Computed values

1. Ba₂GeIn₇ [#115]: r2SCAN with the coupling to phonons Sommerfeld coefficient γ in r2SCAN 8.56 mJ/(mol K²)
2. Hf₃MgO [#63]: r2SCAN with the coupling to phonons Sommerfeld coefficient γ in r2SCAN 8.67 mJ/(mol K²)
3. Hg₅Tm [#65]: r2SCAN with the coupling to phonons Sommerfeld coefficient γ in r2SCAN 11.22 mJ/(mol K²)
4. CdPt₂Zn [#123]: r2SCAN with the coupling to phonons Sommerfeld coefficient γ in r2SCAN 2.49 mJ/(mol K²)
5. BHf₅N₄ [#87]: r2SCAN with the coupling to phonons Sommerfeld coefficient γ in r2SCAN 8.14 mJ/(mol K²)
6. Ag₃Al₂K [#63]: r2SCAN with the coupling to phonons Sommerfeld coefficient γ in r2SCAN 3.81 mJ/(mol K²)
7. AsSc₂Se [#166]: r2SCAN with the coupling to phonons Sommerfeld coefficient γ in r2SCAN 5.08 mJ/(mol K²)
8. Zr3ZnO [Cmcm]: r2SCAN with the coupling to phonons Sommerfeld coefficient γ in r2SCAN 10.65 mJ/(mol K²)
9. LiO₃Sc₂ [#65]: r2SCAN with the coupling to phonons Sommerfeld coefficient γ in r2SCAN 4.52 mJ/(mol K²)
10. C₂N₃Sc₈ [#12]: r2SCAN with the coupling to phonons Sommerfeld coefficient γ in r2SCAN 11.23 mJ/(mol K²)
11. HfZr5N5 [C2/m]: r2SCAN with the coupling to phonons Sommerfeld coefficient γ in r2SCAN 17.90 mJ/(mol K²)
12. P₂Pt₈Y [#12]: r2SCAN with the coupling to phonons Sommerfeld coefficient γ in r2SCAN 16.21 mJ/(mol K²)